Simulation summary

compound & symmetry & case & method & remark & electron affinity χ [eV] & measured \\
\hline
(11-20)-oriented ordered Sc0.75Al0.25N surface & R-3m, rhombohedral & 7.8-Å-thick slab & SCAN & - & 2.92 & - \\
Sr2CN2Cl2 & C2/m & (010) surface, 6.3 Å film & HSE06@PBE & - & 1.30 & - \\
(001)-oriented rutile-type CaBr2 surface & P42/mnm, tetragonal & 11.0-Å-thick slab & SCAN & - & 1.76 & - \\
(010)-oriented HfVSi4 surface & Amm2, orthorhombic & 7.1-Å-thick slab & DFT-PBE & - & 4.55 & - \\
(010)-oriented monoclinic LiBO2 surface & - & 8.7-Å-thick slab & HSE06@PBE & - & 0.88 & - \\
WMoSe3Te & P2/m, monoclinic & free-standing 2D crystal, 2 monolayers & HSE06@PBE & - & 3.72 & - \\
galena (PbS) & Fm-3m, cubic & (001)-oriented surface, 9.0-Å-thick slab & DFT-PBE & - & 3.50 & PbS (Fm-3m): electron affinity 4.6 eV (300 K) \\
ZrSnSSe3 & Cm, monoclinic & free-standing 2D crystal, 2 monolayers & PBE+D3(BJ) & doubtful & 5.32 & - \\
(010)-oriented HfSnS4 surface & Pc, monoclinic & 18.9-Å-thick slab & PBE0@PBE & - & 4.96 & - \\
(010)-oriented PdSeS surface & P21/c, monoclinic & 5.7-Å-thick slab & hybrid DFT (HSE06) & - & 4.51 & - \\
(001)-oriented rutile HfO2 surface & - & 8.0-Å-thick slab & HSE06@PBE & - & 1.68 & HfO2 (phase not stated): electron affinity 2.7 eV \\
Al8Te4Se3S & - & free-standing 2D crystal & DFT (r2SCAN) & doubtful & 3.63 & - \\
(100)-oriented K2MgCl4 surface & I4/mmm, tetragonal & 7.4-Å-thick slab & DFT-PBEsol & - & 1.81 & - \\
LuSc2N3 & Immm & (010) surface, 6.9 Å film & LAK & - & 2.89 & - \\
(11-20)-oriented K4ZnP2 surface & R-3m, rhombohedral & 5.7-Å-thick slab & DFT (LDA) & - & 1.77 & - \\
CrSBr & Pmmn, orthorhombic & free-standing 2D crystal, 2 monolayers & rev-vdW-DF2 & - & 5.54 & - \\